First-principles data

With HSE06, we obtain for the (100) surface of Sc2Ga3AlN6 (C2/m) (13.6 Å film) a theoretical lowest direct band-gap energy E_dir of 2.146 eV.
Calculations on Sc4NiPt3Cu4Sn4 (P-43m) with r²SCAN yield an atomic volume of 16.7 Å³ per atom.
With PBEsol+DMFT, we obtain for DyPd2In (Fm-3m) a largest long-lived d-shell local moment in the paramagnetic state of 0.000 μB, a maximum short-time (τ = 0) d-shell moment of 0.730 μB and an effective mass enhancement of 1.010.
Calculations on Pt3Al (P4/mbm) with r²SCAN+rVV10 yield a near-Fermi-level density of states (DOS, window half-width ≈ 0.4 eV) of 0.508 states/eV per atom.
With PET-OMat-S (machine-learned potential), we obtain for Ta3Nb4Mo (Im-3m) a mixing enthalpy with respect to Im-3m Ta3Mo5 and Im-3m Ta3Nb5 of 15.06 meV per atom, a ν_H of 0.449, a polycrystalline longitudinal sound velocity of 4.242 km/s, a S-wave velocity of the polycrystalline material of 1.286 km/s and a Debye characteristic temperature from elastic data of 166.7 K.
Calculations on MgV5Ru6 (Immm) with HSE12s yield a theoretical E_gap of 0.00 eV.
With HSE06, we obtain for P-site In (In(P)) (site 2 of 5) in beryllium diphosphide (C2/c) (on 1 of 32 sublattice sites) (remark: doubtful: it includes the strain energy of another functional's geometry) a substitution energy E_sub of 2.62 eV.
Calculations on PtMn (P4/mmm) with r²SCAN (remark: doubtful: the run may have ended in a false, metastable or unconverged electronic or spin state) yield a near-Fermi-level density of states (DOS, window half-width ≈ 0.4 eV) of 0.345 states/eV per atom and a largest single-site spin moment (m_max) of 4.032 μB. Experimentally, it has an ordered moment of 4.3 μB (tetragonal, for Mn, 290 K).